When cubic C (carbon) (space group No. 227) (in compression along [111], other stresses relaxed) is calculated with DFT-r2SCAN, the length of the most stretched C–C bond at 28.5% compressive strain is 1.583 angstrom, the length of the most stretched C–C bond at 29% compressive strain is 1.593 angstrom and the length of the most stretched C–C bond at 30% compressive strain is 1.630 angstrom.